r2SCAN run on As dangling bond (backed by two Ga and one As) with added NH2 near the interface of Al2O3 on As-terminated GaAs(001), 1.2 Å inside GaAs from interface 2, where its bottom As-terminated (001) surface meets Al2O3 (remark: one site in one model; shallow levels aren't counted; a lower structure may be missing; the passivant also bonds to other atoms) finished: charge state with the lowest formation energy at every Fermi level in the GaAs gap = 0.00 e